Calculated properties

r²SCAN gives Ca2P2S6 (P21/c) a total magnetic moment per atom of 0.00 μ_B/atom.